Calculated properties

At the r2SCAN+rVV10 level, the reaction PH3(g) → PH2* + H* (dissociative adsorption) at the two atoms of one dimer (bare Si and bare Si) on clean Si(001)-2×1, with one Ge atom just under the site (2.36 nm² cell) shows a ZPE(TS) − ZPE(adsorbed state) of -0.10 eV, a ΔZPE of the transition state relative to the separated reactants of 0.00 eV, a zero-point energy correction to the adsorption energy before reaction of 0.10 eV and a ΔE_ZPE of the product state, referenced to the separated reactants of 0.06 eV.
At the r2SCAN+rVV10 level, a free-standing (100) film of 6 cation layers cut from polar orthorhombic (Pca21) Hf0.5Zr0.5O2 (polar axis c, Hf and Zr in alternate planes, with 4 H2O taken up on each face per 26 Å² cell) (remark: not checked against measurements) shows a bulk-referenced out-of-plane strain between cation planes 1 and 2 (labeled from the face with positive bound polarization charge) of 0.0 %, a bulk-referenced out-of-plane strain between cation planes 2 and 3 (labeled from the face with positive bound polarization charge) of -0.1 %, a bulk-referenced out-of-plane strain between cation planes 3 and 4 (labeled from the face with positive bound polarization charge) of 0.0 %, a bulk-referenced out-of-plane strain between cation planes 4 and 5 (labeled from the face with positive bound polarization charge) of -0.1 % and a bulk-referenced out-of-plane strain between cation planes 5 and 6 (labeled from the face with positive bound polarization charge) of 0.1 %.
According to r2SCAN on r2SCAN+rVV10 geometries, a C atom (in C7H9Ru; bonded to 2 H and 2 C) of the adsorbed product of the step O-H* + Ru(EtCp)2 → O-Ru(EtCp)* + EtCpH on hydroxylated α-Al2O3(0001) surface with 15.3 bridging OH groups per nm² (surface coverage 0.73 nm⁻²) (remark: the product may have lower forms) has a ground-state QTAIM charge of C of 0.08 e, a QTAIM charge of C in the presence of the core hole, including the hole's charge of -1.08 e and a Bader electrons gained by the adsorbate upon core-hole creation (overestimates the charge transfer) of 0.13.
According to transition-state theory on HSE06-D3(BJ)//r2SCAN+rVV10, the reaction N-H* + Ru(EtCp)2 → N-Ru(EtCp)* + EtCpH (Ru(EtCp)2 = bis(ethylcyclopentadienyl)ruthenium) at a full inhibitor layer of acetic acid (bound by AcOH + NH2* → C2H3O2* + NH3; 4.3 per nm²), less one molecule per cell, on amorphous Si3N4 with 4.3×10¹⁴ cm⁻² NH2 and 4.3×10¹⁴ cm⁻² NH (supercell area 1.16 nm², p_gas = 10 Pa) (remark: not checked against measurements; a spectator ligand has slipped on or left its metal; an unconfirmed saddle; its edge-sharing tetrahedra may be unusually reactive; one patch of a glass that a learned potential made; the slab has a lower form; with estimated vibrations) has an Arrhenius E_a of the reaction from the adsorbed state at 250 °C of 3.33 eV, a log10(k/s⁻¹) from the adsorbed state at 250 °C of -19.1, a log10 of the backward rate constant (s⁻¹) at 250 °C of 4.9 and a log10 of the reactive sticking coefficient at 250 °C of -29.1.
According to B3LYP-D4/C-PCM, the first intermediate in the aqueous cleavage of the Si-O bond of Si(OH)3-OHf(OH)3 (a cluster model of a silicate of Hf) by acid hydrolysis with H3O⁺ (3 further explicit waters, etchant at 1 mol/L, associative path; at this point: adduct) has a Si(central)–O(leaving) bond length of 1.712 angstrom.
At the GGA-PBEsol level, Al_1 on Cu(111) (unreacted adsorbed state) (remark: the same calculation in r2SCAN+rVV10 missed its lab check) shows an adatom adsorption energy vs. free atom, sign chosen so that positive means bound of 3.39 eV.
At the r²SCAN level, a W interstitial defect in zircon-type ZrSiO4 shows a d_min(W–O), q = +6 of 1.76 angstrom, a d_min(W–O), q = +5 of 1.77 angstrom, a d_min(W–O), q = +2 of 2.09 angstrom, a d_min(W–O), q = +1 of 2.15 angstrom, a d_min(W–O), q = 0 of 2.14 angstrom and a d_min(W–O), q = -1 of 2.15 angstrom.
According to HSE, Sn migration by the vacancy mechanism in 4H-SiC (P63mc) (path: the lowest for long-range travel within one plane, on Si's site, paired with a vacancy of Si, charge -2) (remark: a rival form or path lies close; the supercell may bias an open shell's anisotropy; not checked against measurements) has a lowest principal value of the elastic dipole difference, saddle point minus orientation-averaged ground state (positive = expansive) of -16.3 eV, an intermediate principal component of the activation elastic dipole, saddle point minus orientation-averaged ground state (positive if it expands the crystal) of -4.0 eV and a maximum eigenvalue of the elastic dipole difference P_saddle − ⟨P_gs⟩, with ⟨ ⟩ the average over orientations (positive = expansive) of 14.5 eV.